Relaxed structures from a DFT study of these cases:
- a Si dangling bond (backed by three N) with B in place of the Si near the interface of Si3N4 on the polar faces of Al0.25Ga0.75N
- a Si dangling bond (backed by three N) near the interface of Si3N4 on the polar faces of Al0.25Ga0.75N

They can include metastable forms and reference structures, such as a clean host or a free molecule. Learned potentials proposed many of the starting structures, and made any amorphous part.

A periodic cell (Al20BGa55H20N146Si49, charge -2), relaxed in r2SCAN:
291
Lattice="11.4786 0 0 -0.4415 11.4701 0 -0.3003 -0.2072 23.7841" pbc="T T T"
H 7.255 10.324 0.009
N 10.205 1.188 0.461
N 0.053 6.632 0.516
N 9.166 4.405 0.659
N 6.983 1.977 0.759
N 3.828 2.712 0.819
N 0.749 3.513 0.822
N 6.087 5.025 0.762
N 2.122 8.896 0.833
N 10.561 9.68 0.812
N 4.307 11.07 0.758
N 1.638 0.412 0.931
N 3.103 5.802 0.929
N 8.301 7.371 0.905
N 5.24 8.037 0.902
N 7.465 10.42 0.992
Ga 8.737 2.488 1.248
Al 0.401 1.672 1.345
Ga 10.143 7.85 1.324
Al 9.247 10.97 1.307
Ga 6.537 0.281 1.425
Ga 3.36 0.889 1.43
Ga 5.687 3.183 1.395
Ga 2.574 4.096 1.449
Ga 10.944 4.868 1.392
Ga 7.838 5.572 1.44
Al 4.761 6.266 1.449
Ga 1.791 7.044 1.371
Al 0.836 10.186 1.41
Ga 6.985 8.63 1.538
Ga 3.899 9.328 1.489
N 9.224 10.936 3.223
N 0.356 1.751 3.261
N 8.777 2.519 3.255
N 10.96 4.841 3.306
N 10.1 7.84 3.285
N 0.861 10.073 3.318
N 6.521 0.207 3.368
N 3.49 0.954 3.376
N 5.655 3.322 3.351
N 2.571 4.057 3.397
N 7.817 5.55 3.362
N 4.818 6.328 3.369
N 1.736 7.11 3.366
N 6.94 8.615 3.445
N 3.893 9.319 3.414
Ga 1.68 0.444 3.918
Ga 10.09 1.245 3.934
Ga 6.994 2.015 3.94
Al 3.037 5.827 3.928
Ga 10.541 9.648 3.928
Ga 3.897 2.754 3.986
Ga 0.797 3.515 3.965
Ga 9.196 4.287 3.955
Al 6.085 5.056 3.973
Ga -0.037 6.604 3.985
Ga 8.33 7.345 3.974
Al 5.211 8.079 4.012
Al 2.134 8.853 3.993
Ga 7.455 10.436 3.97
Ga 4.341 11.143 4.033
N 1.693 0.461 5.892
N 10.095 1.228 5.891
N 6.979 1.958 5.912
N 3.891 2.752 5.932
N 0.772 3.545 5.925
N 9.249 4.305 5.91
N 6.101 5.045 5.86
N 2.994 5.844 5.853
N -0.03 6.557 5.941
N 8.33 7.362 5.913
N 5.186 8.132 5.892
N 2.163 8.85 5.896
N 10.536 9.651 5.884
N 7.416 10.458 5.925
N 4.365 11.129 5.988
Al 6.543 0.215 6.535
Ga 8.759 2.5 6.513
Ga 5.665 3.261 6.539
Ga 2.563 4.051 6.529
Al 10.979 4.804 6.525
Ga 7.871 5.56 6.502
Ga 4.77 6.323 6.52
Al 1.716 7.096 6.493
Ga 10.11 7.872 6.531
Ga 6.974 8.645 6.505
Al 3.888 9.366 6.525
Ga 9.21 10.918 6.542
Ga 3.449 0.967 6.567
Ga 0.38 1.737 6.561
Ga 0.829 10.147 6.554
N 6.53 0.22 8.44
N 10.988 4.796 8.425
N 7.819 5.558 8.441
N 1.721 7.1 8.386
N 3.916 9.331 8.418
N 3.417 1.009 8.538
N 0.414 1.702 8.54
N 8.753 2.506 8.461
N 5.623 3.292 8.501
N 2.608 4.011 8.496
N 4.82 6.324 8.483
N 10.102 7.912 8.478
N 6.939 8.627 8.453
N 0.848 10.198 8.535
N 9.209 10.917 8.498
Ga 9.194 4.315 9.03
Ga -0.045 6.607 9.033
Ga 8.311 7.364 9.019
Al 5.218 8.098 9.035
Ga 10.083 1.237 9.115
Ga 6.976 2.002 9.095
Al 3.895 2.763 9.11
Ga 0.834 3.519 9.138
Al 6.1 5.041 9.053
Ga 3.014 5.82 9.095
Ga 2.148 8.859 9.122
Ga 7.426 10.411 9.083
Ga 4.305 11.138 9.064
Al 1.712 0.461 9.178
Ga 10.557 9.695 9.195
N 6.123 5.018 10.944
N 8.34 7.386 10.933
N 5.206 8.099 10.925
N 3.904 2.773 11.017
N 9.187 4.319 10.959
N 2.954 5.848 11.048
N -0.023 6.646 10.962
N 7.433 10.412 11.045
N 4.255 11.054 11.013
N 1.687 0.469 11.122
N 10.062 1.301 11.064
N 7.034 1.983 11.072
N 0.81 3.502 11.146
N 2.178 8.805 11.097
N 10.56 9.759 11.223
Ga 10.957 4.873 11.534
Ga 6.469 0.162 11.586
Al 8.779 2.583 11.583
Ga 5.678 3.25 11.641
Ga 7.854 5.626 11.583
Ga 4.775 6.284 11.552
Ga 10.094 7.91 11.61
Ga 6.982 8.605 11.569
Al 3.923 9.275 11.619
Ga 3.487 0.98 11.698
Al 0.34 1.718 11.664
Al 1.659 7.074 11.693
Ga 2.594 4.063 11.785
Ga 9.13 11.027 11.766
Ga 0.938 10.122 11.877
H 0.205 1.543 13.245
N 6.077 -0.066 13.406
H 3.984 1.226 13.376
N 8.927 2.953 13.391
N 10.774 5.207 13.469
N 8.057 5.773 13.505
N 4.984 6.129 13.451
N 9.977 7.82 13.509
N 6.971 8.283 13.46
N 1.372 7.153 13.575
N 4.046 8.696 13.57
N 5.579 3.198 13.693
N 2.945 4.276 13.66
N 8.992 0.012 13.823
N 1.579 9.832 13.834
H 6.546 3.417 13.947
H -0.032 4.541 13.879
Si 9.126 4.568 13.944
Si 8.382 7.412 14.013
Si 5.476 7.626 14.043
H 4.25 9.634 13.955
Si -0.241 6.844 14.142
Si 4.558 4.661 14.191
H 0.427 2.658 14.285
Si 2.374 8.344 14.329
Si 5.46 1.294 14.351
H 9.293 10.985 14.361
Si 6.923 11.199 14.488
Si 8.784 1.729 14.568
N 0.541 3.385 15.007
N 7.185 1.393 15.1
Si 2.167 3.892 15.118
Si 0.884 10.599 15.118
N 1.507 0.803 15.372
N 10.655 10.64 15.529
N 9.176 4.316 15.614
N 3.361 2.723 15.7
N 8.446 7.838 15.726
N 4.616 0.416 15.776
N 10.065 1.839 15.764
N 5.677 7.649 15.758
N 6.569 10.177 15.787
N 4.707 4.83 15.927
N -0.432 6.779 15.903
Si 10.598 3.456 16.021
N 2.797 8.048 16.019
Si -0.127 0.808 16.117
Si 3.008 1.162 16.144
H 8.985 5.087 16.241
N 1.948 5.251 16.249
Si 7.022 8.591 16.281
H 6.397 2.021 16.85
Si 4.546 3.333 16.808
Si 9.744 7.556 16.808
Si 4.365 7.927 16.755
N 1.265 10.024 16.765
Si 5.252 10.86 16.779
Si 3.452 5.384 17.043
Si 0.495 5.751 17.002
Si -0.393 10.198 17.151
N 4.241 9.565 17.405
N 5.707 2.349 17.535
N 11.07 4.217 17.455
Si 2.501 9.167 17.451
N -0.173 0.328 17.842
N 2.58 1.348 17.789
N 10.281 8.914 17.807
N 4.067 6.689 17.944
N 6.867 0.12 18.021
N 3.513 3.994 18.037
N 9.319 6.441 18.04
N 7.092 8.761 17.987
H 2.006 0.624 18.192
N 0.61 6.76 18.43
H 8.72 2.174 18.473
Si 7.376 10.353 18.725
Si 2.692 2.729 18.783
Si 10.058 3.92 18.881
Si 5.946 1.303 18.988
N 9.61 2.244 18.962
B 8.301 5.988 18.975
N 8.379 4.575 19.191
Si 10.594 6.534 19.245
N 2.121 8.842 19.186
Si 10.345 0.716 19.257
N 8.978 10.686 19.359
Si 6.563 8.072 19.527
Si 10.116 9.314 19.51
Si 4.284 6.279 19.663
N 5.022 -0.051 19.806
N 1.321 3.031 19.806
Si 1.619 7.266 19.788
N 10.953 4.983 19.919
N 3.842 2.296 19.96
N 5.412 4.922 20.005
N 7.575 6.782 19.999
N 2.574 5.856 20.112
N 4.953 7.892 20.116
N 6.441 2.549 20.168
N 9.93 7.793 20.204
N 6.667 9.714 20.158
Si 7.084 4.172 20.252
N 2.166 0.318 20.352
N -0.01 9.903 20.445
Si 1.737 10.063 20.426
Si 1.141 4.647 20.463
Si 3.801 0.737 20.638
Si 4.918 3.371 20.597
Si 4.822 9.722 20.637
N 10.997 0.952 20.946
Si 1.139 1.596 20.883
H -0.36 10.738 20.936
Si 8.713 7.343 21.32
N 0.729 7.36 21.401
H 0.192 8.227 21.376
N 3.166 9.87 21.503
Si 7.271 10.071 21.762
N 8.387 0.253 22.007
N 7.338 4.369 22.011
N 0.786 4.816 22.172
N 9.564 6.01 22.194
N 8.172 8.693 22.162
N 5.547 10.14 22.244
N 4.086 0.936 22.317
N 4.519 3.637 22.251
H 7.593 0.787 22.384
Si 9.835 1.232 22.377
N 1.674 2.289 22.373
N 10.106 3.026 22.361
H 5.432 6.135 22.389
Si -0.145 6.234 22.497
Si 8.951 4.394 22.675
Si 5.759 4.754 22.798
Si 4.064 10.819 22.797
Si 3.428 2.406 22.885
Si 0.367 3.335 22.885
H 1.895 8.669 23.595
H 10.231 9.46 23.57
H 7.937 7.329 23.679
H 4.969 7.884 23.665

A periodic cell (Al20BGa55H20N146Si49), relaxed in r2SCAN:
291
Lattice="11.4786 0 0 -0.4415 11.4701 0 -0.3003 -0.2072 23.7841" pbc="T T T"
H 7.262 10.325 0.015
N 10.201 1.2 0.478
N 0.047 6.629 0.536
N 9.173 4.406 0.676
N 6.995 1.978 0.778
N 3.839 2.714 0.831
N 0.753 3.52 0.835
N 6.088 5.028 0.772
N 2.127 8.897 0.837
N 10.564 9.68 0.814
N 4.312 11.075 0.767
N 1.639 0.415 0.942
N 3.104 5.804 0.941
N 8.306 7.369 0.915
N 5.246 8.041 0.908
N 7.471 10.422 0.999
Ga 8.745 2.497 1.242
Ga 10.142 7.855 1.326
Al 9.251 10.967 1.31
Ga 6.539 0.277 1.423
Ga 3.365 0.89 1.429
Al 0.409 1.678 1.354
Ga 5.693 3.187 1.396
Ga 10.953 4.869 1.394
Ga 7.836 5.572 1.443
Ga 1.794 7.048 1.373
Al 0.842 10.187 1.41
Ga 2.582 4.096 1.452
Al 4.763 6.27 1.451
Ga 6.989 8.631 1.538
Ga 3.904 9.33 1.49
N 9.227 10.936 3.228
N 0.358 1.754 3.269
N 8.79 2.514 3.25
N 10.964 4.845 3.307
N 10.103 7.842 3.287
N 0.86 10.075 3.32
N 6.527 0.206 3.369
N 3.492 0.953 3.377
N 5.663 3.32 3.354
N 2.576 4.056 3.4
N 7.824 5.547 3.366
N 4.823 6.329 3.372
N 1.735 7.111 3.369
N 6.947 8.613 3.447
N 3.896 9.32 3.416
Ga 1.685 0.444 3.917
Ga 10.098 1.241 3.939
Ga 6.997 2.013 3.931
Ga 9.201 4.286 3.95
Al 3.041 5.828 3.925
Ga 10.547 9.648 3.928
Ga 3.902 2.753 3.984
Ga 0.804 3.518 3.964
Al 6.086 5.056 3.972
Ga -0.034 6.608 3.989
Ga 8.332 7.343 3.974
Al 5.215 8.079 4.012
Al 2.136 8.855 3.994
Ga 7.455 10.433 3.967
Ga 4.343 11.143 4.032
N 2.994 5.844 5.85
N 1.69 0.46 5.89
N 10.094 1.227 5.892
N 6.985 1.957 5.901
N 3.891 2.75 5.927
N 0.771 3.544 5.918
N 9.25 4.3 5.899
N 6.103 5.043 5.857
N -0.034 6.558 5.94
N 8.333 7.36 5.91
N 5.188 8.13 5.891
N 2.161 8.852 5.896
N 10.533 9.651 5.879
N 7.419 10.455 5.919
N 4.366 11.129 5.983
Al 6.544 0.213 6.53
Ga 8.759 2.499 6.512
Ga 5.665 3.259 6.533
Ga 2.566 4.051 6.524
Al 10.979 4.802 6.522
Ga 7.87 5.558 6.497
Ga 4.77 6.32 6.518
Al 1.717 7.096 6.493
Ga 10.11 7.873 6.533
Ga 6.974 8.643 6.504
Al 3.889 9.365 6.524
Ga 9.208 10.916 6.542
Ga 3.45 0.964 6.562
Ga 0.382 1.738 6.558
Ga 0.828 10.145 6.55
N 6.531 0.215 8.434
N 10.986 4.792 8.418
N 7.821 5.554 8.432
N 1.718 7.097 8.383
N 6.939 8.625 8.448
N 3.914 9.329 8.414
N 3.416 1.002 8.525
N 0.412 1.701 8.529
N 8.752 2.503 8.454
N 5.625 3.284 8.49
N 2.604 4.008 8.485
N 4.82 6.316 8.477
N 10.101 7.911 8.475
N 0.841 10.191 8.524
N 9.207 10.914 8.494
Ga 9.194 4.313 9.03
Al 6.101 5.033 9.05
Ga -0.045 6.603 9.033
Ga 8.309 7.36 9.018
Al 5.216 8.092 9.031
Ga 10.082 1.236 9.111
Ga 6.975 1.998 9.091
Al 3.892 2.757 9.103
Ga 0.834 3.518 9.136
Ga 3.013 5.816 9.093
Ga 2.147 8.857 9.119
Ga 7.422 10.408 9.084
Ga 4.302 11.134 9.065
Al 1.712 0.454 9.171
Ga 10.553 9.693 9.194
N 6.119 5.002 10.943
N 8.335 7.382 10.927
N 5.202 8.09 10.918
N 3.893 2.766 11.002
N 9.185 4.315 10.952
N 2.952 5.845 11.041
N -0.028 6.643 10.957
N 7.423 10.411 11.045
N 4.252 11.05 11.004
N 1.678 0.455 11.097
N 10.06 1.297 11.055
N 7.031 1.982 11.061
N 0.807 3.498 11.136
N 2.168 8.805 11.089
N 10.549 9.755 11.214
Ga 10.955 4.869 11.537
Ga 6.456 0.168 11.586
Al 8.777 2.581 11.579
Ga 5.661 3.23 11.629
Ga 7.851 5.621 11.585
Ga 4.773 6.275 11.554
Ga 10.089 7.901 11.613
Ga 6.975 8.598 11.568
Al 3.918 9.269 11.611
Ga 3.468 0.97 11.711
Al 0.343 1.709 11.657
Al 1.655 7.07 11.692
Ga 2.594 4.059 11.783
Ga 9.121 11.027 11.76
Ga 0.933 10.119 11.874
H 0.221 1.513 13.235
H 3.715 1.127 13.289
N 6.082 0.006 13.415
N 8.929 2.949 13.384
N 4.995 6.113 13.449
N 10.772 5.206 13.465
N 8.056 5.771 13.501
N 9.974 7.822 13.507
N 6.967 8.284 13.456
N 1.368 7.152 13.57
N 4.041 8.694 13.56
N 5.564 3.144 13.721
N 2.94 4.281 13.656
N 9.013 -0.002 13.798
N 1.559 9.834 13.824
H 6.537 3.394 13.938
H -0.035 4.541 13.881
Si 9.127 4.567 13.944
Si 8.38 7.412 14.015
Si 5.474 7.62 14.043
H 4.244 9.628 13.955
Si -0.243 6.844 14.144
Si 4.545 4.659 14.205
H 0.432 2.662 14.294
Si 2.365 8.347 14.324
Si 5.593 1.342 14.441
H 9.31 10.974 14.353
Si 6.946 11.184 14.477
Si 8.826 1.725 14.564
N 0.539 3.397 15.006
N 7.247 1.385 15.135
Si 2.162 3.905 15.12
Si 0.88 10.604 15.12
N 1.516 0.807 15.379
N 10.653 10.656 15.54
N 9.178 4.316 15.611
N 3.359 2.744 15.705
N 8.443 7.837 15.726
N 4.649 0.466 15.764
N 10.088 1.841 15.755
N 5.673 7.654 15.755
N 6.575 10.178 15.779
N 4.704 4.842 15.935
N -0.436 6.779 15.905
Si 10.598 3.461 16.026
N 2.792 8.057 16.014
Si -0.111 0.819 16.129
Si 3.017 1.181 16.139
H 8.965 5.078 16.242
N 1.945 5.262 16.249
Si 7.021 8.59 16.283
Si 4.36 7.939 16.75
Si 4.541 3.35 16.823
Si 9.742 7.56 16.812
N 1.259 10.026 16.766
Si 5.265 10.873 16.777
H 6.448 2.087 16.909
Si 0.494 5.758 17.008
Si 3.444 5.397 17.05
Si -0.395 10.208 17.161
N 4.235 9.586 17.386
N 11.075 4.209 17.464
Si 2.497 9.175 17.452
N 5.706 2.376 17.554
N 2.601 1.349 17.79
N 10.273 8.924 17.811
N -0.161 0.348 17.86
N 4.062 6.704 17.947
N 6.854 0.124 18.024
N 3.504 4.007 18.049
N 9.321 6.444 18.044
N 7.089 8.769 17.988
H 2.035 0.619 18.193
N 0.611 6.774 18.432
Si 7.373 10.363 18.726
Si 2.698 2.729 18.793
Si 10.065 3.921 18.884
Si 5.935 1.313 18.996
N 9.621 2.253 19.004
B 8.309 5.993 18.987
N 8.394 4.585 19.223
Si 10.597 6.539 19.249
N 2.126 8.85 19.193
Si 10.35 0.714 19.27
H 8.638 2.237 19.265
N 8.978 10.694 19.37
Si 6.563 8.079 19.528
Si 10.116 9.317 19.516
Si 4.279 6.29 19.667
N 5.027 -0.052 19.821
N 1.335 3.026 19.832
Si 1.617 7.275 19.795
N 10.964 4.993 19.923
N 3.87 2.292 19.953
N 5.41 4.932 20.019
N 7.574 6.787 20.008
N 2.572 5.866 20.121
N 4.953 7.901 20.121
N 6.467 2.561 20.178
N 9.932 7.796 20.211
N 6.672 9.719 20.163
Si 7.08 4.209 20.264
N 2.168 0.324 20.364
N -0.007 9.905 20.45
Si 1.739 10.068 20.432
Si 1.145 4.654 20.468
Si 3.806 0.738 20.647
Si 4.931 3.373 20.606
Si 4.825 9.723 20.644
Si 1.142 1.594 20.91
N 11.001 0.93 21.004
H -0.361 10.73 20.955
Si 8.714 7.35 21.325
N 0.727 7.372 21.423
H 0.187 8.237 21.389
N 3.167 9.873 21.515
Si 7.273 10.07 21.765
N 8.387 0.261 22.019
N 7.337 4.385 22.029
N 0.791 4.824 22.183
N 9.566 6.017 22.21
N 8.178 8.697 22.178
N 4.09 0.94 22.328
N 4.524 3.639 22.261
N 5.553 10.141 22.256
H 7.589 0.786 22.4
Si 9.822 1.249 22.38
N 1.678 2.291 22.399
N 10.107 3.033 22.377
H 5.423 6.148 22.407
Si -0.145 6.237 22.5
Si 8.953 4.404 22.684
Si 5.756 4.765 22.804
Si 4.069 10.822 22.799
Si 3.434 2.409 22.894
Si 0.376 3.347 22.894
H 1.901 8.668 23.599
H 10.222 9.451 23.574
H 7.945 7.327 23.688
H 4.975 7.888 23.671

A periodic cell (Al20BGa55H20N146Si49), relaxed in r2SCAN:
291
Lattice="11.4786 0 0 -0.4415 11.4701 0 -0.3003 -0.2072 23.7841" pbc="T T T"
H 7.275 10.299 0.021
N 10.19 1.194 0.456
N 0.055 6.638 0.558
N 9.167 4.417 0.683
N 6.982 1.998 0.816
N 3.84 2.728 0.805
N 0.747 3.524 0.832
N 6.086 5.041 0.811
N 2.129 8.901 0.844
N 10.566 9.683 0.831
N 4.303 11.081 0.772
N 1.636 0.419 0.939
N 3.106 5.809 0.943
N 8.303 7.373 0.94
N 5.242 8.05 0.923
N 7.464 10.427 1.005
Ga 8.736 2.493 1.234
Al 0.401 1.677 1.341
Ga 10.144 7.864 1.343
Al 9.246 10.966 1.311
Ga 6.533 0.285 1.409
Ga 3.362 0.907 1.413
Ga 5.678 3.195 1.41
Ga 2.585 4.095 1.443
Ga 10.953 4.871 1.403
Ga 1.801 7.054 1.386
Al 0.842 10.192 1.41
Ga 7.834 5.573 1.468
Al 4.76 6.281 1.468
Ga 3.902 9.342 1.501
Ga 6.983 8.641 1.553
N 9.224 10.939 3.231
N 0.354 1.755 3.261
N 8.792 2.517 3.251
N 10.963 4.847 3.313
N 10.101 7.843 3.3
N 0.86 10.077 3.322
N 6.524 0.206 3.366
N 3.489 0.96 3.369
N 5.654 3.326 3.369
N 2.574 4.057 3.396
N 7.824 5.548 3.386
N 4.819 6.334 3.385
N 1.736 7.113 3.379
N 3.894 9.324 3.426
N 6.946 8.615 3.459
Ga 1.684 0.448 3.909
Ga 10.096 1.243 3.939
Ga 6.995 2.014 3.922
Al 3.038 5.827 3.93
Ga 10.546 9.653 3.929
Ga 3.897 2.754 3.988
Ga 0.804 3.516 3.96
Ga 9.201 4.284 3.956
Al 6.082 5.058 3.982
Ga -0.034 6.609 3.994
Ga 8.33 7.345 3.985
Al 5.212 8.083 4.021
Al 2.135 8.859 3.999
Ga 7.451 10.439 3.969
Ga 4.341 11.151 4.029
N 1.69 0.459 5.887
N 10.094 1.225 5.894
N 6.984 1.956 5.899
N 3.889 2.748 5.931
N 0.772 3.541 5.917
N 9.25 4.297 5.906
N 6.102 5.042 5.867
N 2.993 5.84 5.854
N -0.034 6.555 5.945
N 8.332 7.359 5.92
N 5.187 8.129 5.899
N 2.16 8.851 5.901
N 10.533 9.65 5.882
N 7.418 10.455 5.922
N 4.364 11.13 5.984
Al 6.542 0.212 6.529
Ga 8.757 2.494 6.512
Ga 5.665 3.254 6.532
Ga 2.565 4.047 6.525
Al 10.98 4.798 6.523
Ga 7.87 5.554 6.5
Ga 4.769 6.318 6.521
Al 1.718 7.094 6.494
Ga 10.111 7.873 6.533
Ga 6.973 8.643 6.506
Al 3.888 9.366 6.525
Ga 0.828 10.146 6.548
Ga 9.207 10.914 6.542
Ga 3.448 0.962 6.563
Ga 0.382 1.735 6.556
N 6.531 0.21 8.434
N 10.989 4.784 8.42
N 7.822 5.547 8.436
N 1.723 7.092 8.385
N 3.916 9.325 8.415
N 3.416 0.997 8.528
N 0.413 1.694 8.529
N 8.752 2.495 8.456
N 5.626 3.276 8.492
N 2.607 4.001 8.486
N 4.822 6.31 8.48
N 10.103 7.907 8.475
N 6.939 8.62 8.451
N 0.842 10.188 8.523
N 9.207 10.909 8.495
Ga 9.195 4.304 9.027
Al 6.101 5.025 9.049
Ga -0.043 6.598 9.025
Ga 8.31 7.355 9.012
Al 5.215 8.085 9.03
Ga 10.084 1.229 9.111
Ga 6.974 1.99 9.092
Al 3.893 2.751 9.105
Ga 0.839 3.51 9.133
Ga 3.015 5.808 9.092
Ga 2.149 8.855 9.115
Ga 7.422 10.403 9.083
Ga 4.304 11.13 9.066
Al 1.713 0.449 9.172
Ga 10.555 9.689 9.189
N 6.121 4.99 10.943
N -0.023 6.635 10.948
N 8.337 7.373 10.921
N 5.201 8.078 10.916
N 3.895 2.757 11.006
N 9.189 4.302 10.952
N 2.957 5.833 11.041
N 7.425 10.401 11.045
N 4.256 11.041 11.007
N 1.681 0.448 11.099
N 10.064 1.286 11.057
N 7.031 1.968 11.065
N 0.813 3.487 11.133
N 2.172 8.801 11.085
N 10.553 9.747 11.21
Ga 10.963 4.858 11.517
Ga 6.458 0.154 11.596
Al 8.777 2.566 11.575
Ga 5.664 3.217 11.634
Ga 7.852 5.611 11.571
Ga 4.776 6.262 11.556
Ga 10.092 7.894 11.596
Ga 6.973 8.587 11.557
Al 3.922 9.261 11.61
Ga 3.471 0.961 11.714
Al 0.346 1.7 11.658
Al 1.664 7.064 11.674
Ga 2.598 4.049 11.79
Ga 9.124 11.014 11.757
Ga 0.935 10.113 11.873
H 0.225 1.512 13.239
H 3.722 1.11 13.293
N 6.084 -0.027 13.426
N 8.924 2.927 13.384
N 10.788 5.188 13.447
N 6.964 8.266 13.442
N 8.068 5.759 13.487
N 4.998 6.092 13.452
N 1.383 7.146 13.546
N 9.983 7.807 13.492
N 4.046 8.681 13.562
N 5.569 3.12 13.726
N 2.943 4.262 13.669
N 9.016 -0.027 13.804
N 1.556 9.831 13.827
H 6.542 3.367 13.944
H -0.019 4.525 13.867
Si 9.139 4.549 13.913
Si 8.381 7.404 13.989
Si 5.477 7.6 14.043
H 4.256 9.615 13.953
Si -0.222 6.829 14.103
Si 4.553 4.635 14.214
H 0.433 2.655 14.307
Si 2.367 8.343 14.318
H 9.319 10.956 14.355
Si 5.592 1.312 14.453
Si 6.949 11.147 14.49
Si 8.822 1.697 14.56
N 0.542 3.388 15.022
N 7.251 1.352 15.14
Si 2.171 3.882 15.136
Si 0.895 10.615 15.125
N 1.525 0.817 15.401
N 10.666 10.662 15.549
N 9.192 4.332 15.588
N 3.373 2.737 15.727
N 8.453 7.849 15.698
N 4.643 0.437 15.769
N 10.079 1.841 15.757
N 5.676 7.617 15.759
N 6.578 10.13 15.788
N 4.724 4.822 15.943
N -0.392 6.785 15.867
Si 10.592 3.457 16.023
N 2.776 8.042 16.005
Si -0.108 0.829 16.136
H 9.069 5.176 16.122
Si 3.025 1.18 16.177
N 1.946 5.239 16.27
Si 7.018 8.547 16.317
Si 9.814 7.639 16.702
Si 4.347 7.915 16.737
N 1.279 10.044 16.774
Si 5.258 10.835 16.774
H 6.468 2.07 16.947
Si 4.568 3.328 16.853
Si 3.458 5.375 17.049
Si 0.501 5.761 17.013
Si -0.371 10.235 17.174
N 4.234 9.55 17.372
N 11.043 4.209 17.475
Si 2.502 9.167 17.455
N 5.704 2.323 17.579
N 2.617 1.379 17.827
N 10.295 8.926 17.786
N -0.171 0.366 17.871
N 9.362 6.483 17.908
N 4.035 6.697 17.939
N 6.842 0.033 18.01
N 7.1 8.672 18.043
N 3.539 4.016 18.069
H 2.08 0.641 18.255
B 8.499 5.622 18.403
N 0.557 6.762 18.448
Si 7.364 10.299 18.735
Si 2.74 2.757 18.847
Si 10.131 3.836 18.927
Si 5.971 1.201 19.013
N 9.562 2.235 19.04
N 8.291 4.574 19.186
N 2.098 8.851 19.189
Si 10.325 0.705 19.288
Si 10.544 6.535 19.277
N 8.968 10.675 19.339
H 8.593 2.279 19.398
Si 10.097 9.321 19.495
Si 6.513 8.068 19.627
Si 4.219 6.286 19.657
N 4.931 -0.145 19.775
N 1.305 3.049 19.816
Si 1.578 7.29 19.793
N 10.902 4.989 19.947
N 3.878 2.366 20.038
N 5.422 4.977 20.031
N 2.522 5.872 20.116
N 9.812 7.797 20.147
N 4.869 7.907 20.104
N 6.529 2.231 20.24
N 6.662 9.71 20.194
N 2.164 0.338 20.365
Si 7.099 5.167 20.415
N 7.404 6.853 20.446
N -0.027 9.897 20.438
Si 1.731 10.08 20.442
Si 1.133 4.665 20.479
Si 3.813 0.774 20.625
Si 5.22 3.251 20.591
Si 4.758 9.712 20.652
Si 1.137 1.603 20.911
N 10.992 0.944 21.007
H -0.393 10.708 20.962
N 0.663 7.381 21.393
Si 8.725 7.474 21.437
H 0.147 8.263 21.373
H 7.585 1.006 21.636
N 3.115 9.828 21.557
Si 7.262 10.161 21.785
N 8.343 0.359 21.933
N 7.335 4.541 22.045
N 0.774 4.847 22.187
N 8.312 8.896 22.239
N 4.069 0.916 22.319
N 4.667 3.57 22.254
N 9.574 6.084 22.253
N 5.522 10.132 22.252
Si 9.781 1.281 22.369
N 1.685 2.32 22.386
N 10.093 3.066 22.373
H 5.324 6.143 22.464
Si -0.146 6.261 22.528
Si 8.956 4.451 22.703
Si 4.038 10.81 22.802
Si 3.481 2.421 22.854
Si 0.376 3.358 22.892
Si 5.733 4.774 22.852
H 1.915 8.681 23.607
H 10.183 9.453 23.591
H 7.933 7.299 23.714
H 4.967 7.899 23.686
